Computed values

compound & symmetry & case & theory & remark & total-energy difference E − E(ordered Cmm2) [meV/atom] \\
\hline
Sn$_{3}$Ti$_{2}$O$_{10}$ & #113 & - & DFT (PBEsol) & doubtful: it includes the strain energy of another functional's geometry & -9.126 \\
CdZn3S2Te2 & Amm2 & Imm2 order & DFT (PBE) & doubtful: it includes the strain energy of another functional's geometry & 2.926 \\
TaLi$_{3}$Se$_{2}$Te$_{2}$ & #216 & - & hybrid DFT (HSE06) & doubtful: it includes the strain energy of another functional's geometry & 3.086 \\